[RPBE on rescaled rev-vdW-DF2 geometries] atomic nitrogen occupying a subsurface interstice of cobalt/silicon-terminated CoSi(100), 1.3 N nm⁻², minimum-energy site for 2.15 Å ≤ depth ≤ 4.3 Å (remark: the same calculation in rev-vdW-DF2 missed its lab check on pure metals; the clean slab may be magnetic): absorption energy (N taken from gaseous NH3 minus 3/2 H2, negative if exothermic) = 3.54 eV
[r2SCAN+rVV10 on rescaled rev-vdW-DF2 geometries] subsurface interstitial F under the N-terminated ε-TaN(10-11) surface, 1.2 F nm⁻², minimum-energy site for 2.15 Å ≤ depth ≤ 4.3 Å (remark: the same calculation in rev-vdW-DF2 missed its lab check on pure metals): absorption energy (F taken from gaseous HF minus ½ H2, negative if exothermic) = 1.21 eV, energy relative to F on the surface = 3.81 eV
[RPBE on rescaled rev-vdW-DF2 geometries] interstitial N atom just below the stepped (10-15) surface of ruthenium, 1.0 N nm⁻², minimum-energy site for 2.15 Å ≤ depth ≤ 4.3 Å (remark: the same calculation in rev-vdW-DF2 missed its lab check on pure metals): absorption energy (N taken from gaseous NH3 minus 3/2 H2, negative if exothermic) = 2.97 eV, energy relative to N on the surface = 3.10 eV
[rev-vdW-DF2] subsurface interstitial P under the Si-terminated hexagonal MoSi2(10-11) surface, 1.4 P nm⁻², minimum-energy subsurface site no deeper than 2.15 Å (remark: this method missed its lab check on pure metals; a host atom moved far off its site; metastable, as a structure with a displaced host atom lies over 1 eV lower): absorption energy (P taken from gaseous PH3 minus 3/2 H2, negative if exothermic) = 2.38 eV, energy relative to P on the surface = 3.76 eV
[RPBE on rescaled rev-vdW-DF2 geometries] S at a subsurface interstitial site of Sc-terminated ScSi(010), axes c < a < b, 1.7×10¹⁴ S atoms/cm², most stable site at most 2.15 Å deep (remark: the same calculation in rev-vdW-DF2 missed its lab check on pure metals; run without spin, though it may be magnetic; metastable, as a structure with a displaced host atom lies over 1 eV lower): absorption energy (S taken from gaseous H2S minus H2, negative if exothermic) = 2.09 eV, energy relative to S on the surface = 3.87 eV
[BEEF-vdW on rescaled rev-vdW-DF2 geometries] subsurface interstitial O under the Si/Ti-terminated Ti5Si3(0001) surface, 2.1 O atoms/nm², most stable site up to 2.15 Å deep (remark: the same calculation in rev-vdW-DF2 missed its lab check on pure metals): absorption energy (O taken from gaseous H2O minus H2, negative if exothermic) = -3.15 eV, energy relative to O on the surface = -0.17 eV
[rev-vdW-DF2] B at a subsurface interstitial site of Si-terminated NiSi2(111), 2.0 B nm⁻², minimum-energy subsurface site no deeper than 2.58 Å (remark: this method missed its lab check on pure metals; a host atom moved far off its site; metastable, as a structure with a displaced host atom lies lower): absorption energy (B taken from gaseous BH3 minus 3/2 H2, negative if exothermic) = 1.28 eV, energy relative to B on the surface = 0.45 eV
[RPBE on rescaled rev-vdW-DF2 geometries] subsurface interstitial B under the stepped Rh(211) surface, 1.4 B atoms/nm², most stable site 2.15 to 4.3 Å deep (remark: the same calculation in rev-vdW-DF2 missed its lab check on pure metals): absorption energy (B taken from gaseous BH3 minus 3/2 H2, negative if exothermic) = -1.10 eV, energy relative to B on the surface = 0.79 eV
[rev-vdW-DF2] subsurface interstitial Cl under the Ta(110) surface, 1.6 Cl atoms/nm², most stable site 2.15 to 4.3 Å deep (remark: this method missed its lab check on pure metals): absorption energy (Cl taken from gaseous HCl minus ½ H2, negative if exothermic) = 2.55 eV, energy relative to Cl on the surface = 5.07 eV